Calculated properties

Q: What does r2SCAN+U give for NpScSr2O6 (space group No. 14)?
A: The oxygen 2p occupation number per atom is 4.9 and the DOS-weighted average of E − E_VBM over occupied O 2p states is -3.11 eV.

Task: estimate the r2SCAN+rVV10 result for Rb2B2S5 (space group No. 62).
Answer: rubidium 4p occupation number per atom 6.0, DOS-weighted average of E − E_VBM over occupied Rb 4p states -9.97 eV, boron 2p occupation number per atom 2.3, sulfur 3p occupation number per atom 4.5 and DOS-weighted average of E − E_VBM over occupied S 3p states -2.45 eV

Q: What does r2SCAN+rVV10 give for Bi8K2S13 (space group No. 12)?
A: The potassium 3p occupation number per atom is 6.0, the DOS-weighted average of E − E_VBM over occupied K 3p states is -13.12 eV, the bismuth 6s occupation number per atom is 2.0, the DOS-weighted average of E − E_VBM over occupied Bi 6s states is -9.79 eV, the bismuth 6p occupation number per atom is 2.2 and the sulfur 3p occupation number per atom is 4.7.

Q: What does r2SCAN+rVV10 give for C15H15CuN2O6P (space group No. 2)?
A: The carbon 2p occupation number per atom is 2.7, the DOS-weighted average of E − E_VBM over occupied C 2p states is -5.29 eV, the phosphorus 3p occupation number per atom is 1.3, the DOS-weighted average of E − E_VBM over occupied P 3p states is -5.91 eV, the oxygen 2p occupation number per atom is 4.9 and the DOS-weighted average of E − E_VBM over occupied O 2p states is -3.59 eV.

Task: estimate the DFT-r2SCAN result for Rh6NiCr5 (space group No. 71).
Answer: chromium 3d occupation number per atom 4.9, centroid of the occupied Cr 3d PDOS (EF = 0) -1.99 eV, nickel 3d occupation number per atom 8.8, centroid of the occupied Ni 3d PDOS (EF = 0) -1.90 eV, rhodium 4d occupation number per atom 8.3 and centroid of the occupied Rh 4d PDOS (EF = 0) -2.89 eV

Task: estimate the DFT-r2SCAN result for Ga4Ni2La3 (space group No. 12).
Answer: gallium 4s occupation number per atom 1.2, centroid of the occupied Ga 4s PDOS (EF = 0) -6.23 eV, gallium 4p occupation number per atom 2.2 and centroid of the occupied Ga 4p PDOS (EF = 0) -2.01 eV

Q: What does DFT-r2SCAN give for AlNi6La12 (space group No. 204)?
A: The aluminum 3p occupation number per atom is 2.2 and the centroid of the occupied Al 3p PDOS (EF = 0) is -1.23 eV.

Task: estimate the r2SCAN+rVV10 result for C5H5CuIN3O2 (space group No. 14).
Answer: nitrogen 2p occupation number per atom 2.9, DOS-weighted average of E − E_VBM over occupied N 2p states -7.39 eV, hydrogen 1s occupation number per atom 0.5, DOS-weighted average of E − E_VBM over occupied H 1s states -8.14 eV, iodine 5p occupation number per atom 5.4 and DOS-weighted average of E − E_VBM over occupied I 5p states -3.22 eV

Task: estimate the r2SCAN+rVV10 result for C12H18Cl2N2PdS (space group No. 2).
Answer: carbon 2p occupation number per atom 2.9, DOS-weighted average of E − E_VBM over occupied C 2p states -5.01 eV, sulfur 3p occupation number per atom 3.8, DOS-weighted average of E − E_VBM over occupied S 3p states -3.93 eV, chlorine 3p occupation number per atom 5.5 and DOS-weighted average of E − E_VBM over occupied Cl 3p states -1.62 eV

Task: estimate the DFT-r2SCAN result for GaPtDy (space group No. 62).
Answer: gallium 4p occupation number per atom 2.3 and centroid of the occupied Ga 4p PDOS (EF = 0) -2.96 eV

Q: What does DFT-r2SCAN give for Mn4MgS8 (space group No. 166)?
A: The manganese 3d occupation number per atom is 5.2, the centroid of the occupied Mn 3d PDOS (EF = 0) is -3.83 eV, the sulfur 3p occupation number per atom is 4.8 and the centroid of the occupied S 3p PDOS (EF = 0) is -3.63 eV.

Task: estimate the DFT-r2SCAN result for Ga3PdEu (space group No. 63).
Answer: gallium 4s occupation number per atom 1.0, centroid of the occupied Ga 4s PDOS (EF = 0) -6.43 eV, gallium 4p occupation number per atom 2.0 and centroid of the occupied Ga 4p PDOS (EF = 0) -3.14 eV

Q: What does DFT-r2SCAN give for Sn3IrNb12 (space group No. 47)?
A: The niobium 4d occupation number per atom is 4.3, the centroid of the occupied Nb 4d PDOS (EF = 0) is -2.02 eV, the iridium 5d occupation number per atom is 7.7, the centroid of the occupied Ir 5d PDOS (EF = 0) is -3.49 eV, the tin 5s occupation number per atom is 1.2 and the centroid of the occupied Sn 5s PDOS (EF = 0) is -8.51 eV.

Task: estimate the DFT-r2SCAN result for Na2RbSbF6 (space group No. 146).
Answer: fluorine 2p occupation number per atom 5.7 and DOS-weighted average of E − E_VBM over occupied F 2p states -3.04 eV

Q: What does r2SCAN+rVV10 give for C16H17ClN4OS (space group No. 2)?
A: The nitrogen 2p occupation number per atom is 3.6, the DOS-weighted average of E − E_VBM over occupied N 2p states is -5.15 eV, the sulfur 3p occupation number per atom is 4.4, the DOS-weighted average of E − E_VBM over occupied S 3p states is -1.03 eV, the chlorine 3p occupation number per atom is 5.1 and the DOS-weighted average of E − E_VBM over occupied Cl 3p states is -3.44 eV.

Task: estimate the r2SCAN+rVV10 result for Hg2(H4TeO6)(H6TeO6)·2H2O (space group No. 2).
Answer: mercury 5d occupation number per atom 9.9, DOS-weighted average of E − E_VBM over occupied Hg 5d states -4.51 eV, hydrogen 1s occupation number per atom 0.3, DOS-weighted average of E − E_VBM over occupied H 1s states -6.69 eV, tellurium 5s occupation number per atom 0.7 and DOS-weighted average of E − E_VBM over occupied Te 5s states -10.62 eV

Task: estimate the DFT-r2SCAN result for Ir2ZrMg (space group No. 225).
Answer: zirconium 4d occupation number per atom 3.1, centroid of the occupied Zr 4d PDOS (EF = 0) -3.55 eV, iridium 5d occupation number per atom 8.2 and centroid of the occupied Ir 5d PDOS (EF = 0) -3.23 eV

Task: estimate the DFT-r2SCAN result for Ga5CoSc6 (space group No. 65).
Answer: scandium 3d occupation number per atom 1.9, centroid of the occupied Sc 3d PDOS (EF = 0) -1.93 eV, cobalt 3d occupation number per atom 7.7, centroid of the occupied Co 3d PDOS (EF = 0) -2.40 eV, gallium 4s occupation number per atom 1.2 and centroid of the occupied Ga 4s PDOS (EF = 0) -6.73 eV

Q: What does DFT-r2SCAN give for AgCuYSi2 (space group No. 119)?
A: The silicon 3p occupation number per atom is 3.3 and the centroid of the occupied Si 3p PDOS (EF = 0) is -3.71 eV.

Task: estimate the r2SCAN+rVV10 result for SnAgYTe3 (space group No. 11).
Answer: silver 4d occupation number per atom 9.9, DOS-weighted average of E − E_VBM over occupied Ag 4d states -4.36 eV, yttrium 4d occupation number per atom 1.9, tin 5s occupation number per atom 1.9, DOS-weighted average of E − E_VBM over occupied Sn 5s states -6.03 eV and tin 5p occupation number per atom 1.8

Task: estimate the DFT-r2SCAN result for Zr6GeAs3P2 (space group No. 12).
Answer: zirconium 4d occupation number per atom 3.1, centroid of the occupied Zr 4d PDOS (EF = 0) -3.21 eV, germanium 4s occupation number per atom 1.4, centroid of the occupied Ge 4s PDOS (EF = 0) -9.16 eV, germanium 4p occupation number per atom 3.1 and centroid of the occupied Ge 4p PDOS (EF = 0) -2.82 eV

Task: estimate the r2SCAN+U result for Co3Yb2O8 (space group No. 5).
Answer: oxygen 2p occupation number per atom 4.9 and DOS-weighted average of E − E_VBM over occupied O 2p states -3.19 eV

Task: estimate the DFT-r2SCAN result for Zr2PdPtCu2Al2 (space group P-4m2).
Answer: copper 3d occupation number per atom 9.7, centroid of the occupied Cu 3d PDOS (EF = 0) -3.23 eV, aluminum 3p occupation number per atom 2.6 and centroid of the occupied Al 3p PDOS (EF = 0) -3.18 eV

Task: estimate the DFT-r2SCAN result for TiFeIrAl (space group F-43m).
Answer: aluminum 3p occupation number per atom 2.5 and DOS-weighted average of E − E_VBM over occupied Al 3p states -3.84 eV